| Compound | Symmetry | Functional | Result | experimental value |
|---|---|---|---|---|
| Ni₃FeAl₄ | P4/mmm, no. 123 | HSE06 | volume 11.6 Å³/atom | - |
| ZnTe (zinc telluride) | P4₂/mnm, no. 136 | r2SCAN | density 5.325 g/cm³; mean distance to the nearest neighbour 2.626 Å; lattice constant a 7.443 Å; lattice constant c 4.345 Å; mean distance from the Te site to its 4 nearest neighbours 2.653 Å | ZnTe (sphalerite, F-43m): density = 5.668 g/cm³ |
| Cu₂CdSiSe₂Te₂ | Fmm2, no. 42 | r2SCAN | lowest optical phonon at the zone centre (negative if imaginary) 43.30 cm⁻¹ | - |
| MgTaCu₂ | Pmmm, no. 47 | HSE06 | formation energy 0.07 eV/atom | - |